At the DFT-LDA level, a (0 0 1)-oriented surface of low cristobalite (silica) (8.8 Å film) shows an ionization potential of 8.39 eV. As measured, SiO2 (amorphous) has an ionisation energy of 9.4 eV.
According to DFT (PBEsol), zinc-blende ZnO (1 1 0) (9.7 Å film) has an ionization potential of 6.03 eV. Experimentally, ZnO (P63mc) has an ionisation energy of 7.7 eV (hole-blocking layer, quoted as HOMO level).